| Crystal | Symmetry | Method | ΔE_f [eV per atom] |
|---|---|---|---|
| tetragonal LaW2Al4 | I4/mmm | r2SCAN | -0.2 |
| trigonal GaAl4N5 | P3m1 | r2SCAN | -1.4 |
| Ru4BeSi2 | Pnma | r2SCAN | -0.4 |
| Hf3Te2Se4 | P31m | r²SCAN+rVV10 | -1.3 |
| tetragonal Ag3PS4 | I-42m | r²SCAN+rVV10 | -0.2 |
| triclinic TlNbI2Br4 | P1 | r²SCAN+rVV10 | -0.8 |
| orthorhombic Ca2PtO4 | Pbam | r2SCAN | -2.2 |
| hexagonal BaRe3N6 | P-62m | r2SCAN | -0.5 |